Simulation summary

Q: What does PBE+D3(BJ) give for As substituting for Se in Mo2S2SeTe (P3m1) (1 in 4)?
A: The unit-cell edge length a is 3.272 Å, the unit-cell parameter c is 12.34 Å, the average distance from the dopant site to its 3 nearest neighbors is 2.548 Å and the volume change per atom is -1.050 %.